hybrid DFT (HSE06) run on SnGeAsP (P3m1) finished: calculated layer band gap = 1.48 eV
r2SCAN+rVV10 run on C6H8CdClO3P (C2/c, No. 15) finished: calculated layer band gap = 4.58 eV, calculated layer least direct gap = 4.66 eV
hybrid DFT (HSE06) run on Mo2MnF12 (P-1, No. 2) finished: calculated layer band gap = 2.38 eV
hybrid DFT (HSE06) run on UGaCl6 (C2/m, No. 12) finished: calculated layer band gap = 2.26 eV